Calculated properties

## the reaction HI* → H* + I* on Ru(0001)
r2SCAN+rVV10//rev-vdW-DF2 results
remark: not checked against measurements
ΔEr (each adsorbed species calculated separately): -2.64 eV

## the reaction CH3C(CH2)O* → CH3C(CH)O* + H* on Mo(110)
rev-vdW-DF2 results
remark: not checked against measurements
ΔEr (each adsorbed species calculated separately): -0.43 eV